LiTl2CuCl4 (Fddd, No. 70)
functional: r2SCAN+rVV10
number of electrons in occupied 6s states per Tl atom: 1.9
DOS-weighted average of E − E_VBM over occupied Tl 6s states: -4.59 eV
number of electrons in occupied 6p states per Tl atom: 0.7
number of electrons in occupied 3d states per Cu atom: 9.8
DOS-weighted average of E − E_VBM over occupied Cu 3d states: -0.54 eV
number of electrons in occupied 3p states per Cl atom: 5.6